First-principles data

formula  case  functional  remark  reaction energy of the ligand uptake step [eV]
fluorinated m-ZrO2(-111), F areal density 18.0 × 10¹⁴ cm⁻²  reaction Zr(hfac)3* + F* + Hhfac(g) → Zr(hfac)4* + HF(g) at a top Zr atom (originally bonded to 6 F; already out on the surface, 6.4 Å from its lattice site), rebuilt surface, 1.33 nm² simulation cell  r2SCAN+rVV10  not checked against measurements; crowded by its periodic images; the last uptake includes an O atom's return to its site; the surface has many rebuilt forms, and lower ones may exist; the surface is metastable, as it has a lower form  0.40
amorphous HfOF2  reaction HfI2* + F* + SiI4(g) → HfI3* + SiFI3(g) at a top Hf atom (originally bonded to 6 F), surface unit cell of 1.39 nm²  ωB97M-V//r2SCAN+rVV10  not checked against measurements; a state may be metastable; one site of one small amorphous model  0.02
HfF4(100) plus one HfF4 unit  reaction HfH3* + F* + H2(g) → HfH4* + HF(g) at the added Hf atom (originally bonded to 6 F), surface unit cell of 1.52 nm²  r2SCAN+rVV10  not checked against measurements  1.55
bare amorphous Al2O3  reaction AlCl3* + pyridine(g) → AlCl3(py)* (py = pyridine) at a top Al atom (originally bonded to 3 O), 1.11 nm² cell  HSE06-D3(BJ)//r2SCAN+rVV10  not checked against measurements; a state may be metastable; one patch of a glass that a learned potential made  -1.13
GaN(0001) with three Cl for every four top Ga atoms  reaction Ga(dmae)* + Cl* + Hdmae(g) → Ga(dmae)2* + HCl(g) (dmae = 2-dimethylaminoethoxide) at a top Ga atom (originally bonded to 3 N and 2 Cl), surface unit cell of 1.05 nm²  RPBE//r2SCAN+rVV10  not checked against measurements; a state may be metastable; crowded by its periodic images; the polar slab has an unscreened field  1.11
β-Ga2O3 (010), clean surface  reaction Ga(acnac)* + Hacnac(g) → Ga(acnac)2* + H* (on O) (acnac = 4-iminopent-2-en-2-olate) at a top Ga atom (originally bonded to 3 O), surface unit cell of 1.37 nm²  r2SCAN+rVV10  not checked against measurements; the surface is metastable, as it has a lower form  -2.09
CaF2(111)  reaction Ca* + F* + H2(g) → CaH* + HF(g) at a top Ca atom (originally bonded to 7 F), 1.52 nm² cell  ωB97M-V//r2SCAN+rVV10  not checked against measurements  2.42
CuCl (110) surface  reaction Cu* + Cl* + H(Me2amd)(g) → Cu(Me2amd)* + HCl(g) (Me2amd = N,N'-dimethylacetamidinate) at a top Cu atom (originally bonded to 3 Cl), surface unit cell of 1.60 nm²  ωB97M-V//r2SCAN+rVV10  not checked against measurements; the whole slab distorted, so it may not be the real surface  0.25